gaseous In(OH2)⁻, triplet, in loosely held pieces, anion of: aquaindium | ωB97X-D3(BJ) | stockholder (Hirshfeld) charge on In -0.83 e | Hirshfeld spin population on the In atom 1.82
gaseous InMe2(NMe2), name: (dimethylamido)dimethylindium | ωB97X-D3(BJ) | stockholder (Hirshfeld) charge on In 0.60 e | net charge on each methyl ligand from Hirshfeld population analysis -0.17 e | net charge on the dimethylamino ligand from Hirshfeld population analysis -0.25 e
gaseous InCl2⁺, singlet, cation of: indium dichloride | ωB97X-D3(BJ) | stockholder (Hirshfeld) charge on In 1.02 e | net charge on each Cl atom from Hirshfeld population analysis -0.01 e
gaseous InMe(nPr)⁻, singlet, anion of: methyl(propyl)indium | ωB97X-D3(BJ) | stockholder (Hirshfeld) charge on In -0.16 e | sum of Hirshfeld atomic charges over the CH3 ligand -0.41 e | Hirshfeld charge on the propyl ligand -0.44 e
gaseous InMe, name: methylindium | ωB97X-D3(BJ) | stockholder (Hirshfeld) charge on In 0.28 e | sum of Hirshfeld atomic charges over the CH3 ligand -0.28 e
gaseous InH2(NMe2)⁺, doublet, cation of: (dimethylamido)dihydridoindium | ωB97X-D3(BJ) | stockholder (Hirshfeld) charge on In 0.75 e | net Hirshfeld charge on each monatomic H ligand of the central In -0.07 e | net charge on the dimethylamino ligand from Hirshfeld population analysis 0.39 e | Hirshfeld spin population on the In atom 0.03 | unpaired spin population on each terminal H of the central In from Hirshfeld analysis 0 | Hirshfeld spin density on the NMe2 ligand 0.97
gaseous InBr3(NCMe)⁻, doublet, in loosely held pieces, anion of: (acetonitrile)tribromoindium | ωB97X-D3(BJ) | stockholder (Hirshfeld) charge on In 0.22 e | net charge on each Br atom from Hirshfeld population analysis -0.37 e | Hirshfeld spin population on the In atom 0.65 | spin population (Hirshfeld) of each bromine atom 0.12
gaseous In(NCO)3, name: tris(isocyanato)indium | ωB97X-D3(BJ) | stockholder (Hirshfeld) charge on In 0.95 e | Hirshfeld charge on each isocyanato ligand -0.32 e
gaseous In(PH3), name: (phosphine)indium | ωB97X-D3(BJ) | stockholder (Hirshfeld) charge on In -0.08 e | Hirshfeld partial charge on the phosphine ligand 0.08 e | Hirshfeld spin population on the In atom 0.84 | net spin on coordinated PH₃ by Hirshfeld partitioning 0.15
gaseous InF3(C2H4)⁺, doublet, rearranged, cation of: (ethylene)trifluoroindium | ωB97X-D3(BJ) | stockholder (Hirshfeld) charge on In 1.05 e | minimum Hirshfeld charge on a single F atom -0.26 e | highest q_Hirshfeld among the F atoms -0.04 e | Hirshfeld spin population on the In atom 0.11 | spin population (Hirshfeld) of each fluorine atom 0.04
gaseous In(vinyl)⁻, doublet, anion of: vinylindium | ωB97X-D3(BJ) | stockholder (Hirshfeld) charge on In -0.50 e | q_Hirshfeld(vinyl) -0.50 e | Hirshfeld spin population on the In atom 0.89 | net spin population on the vinyl moiety from Hirshfeld partitioning 0.11
gaseous InF2⁺, singlet, cation of: indium difluoride | ωB97X-D3(BJ) | stockholder (Hirshfeld) charge on In 1.39 e | net charge on each F atom from Hirshfeld population analysis -0.20 e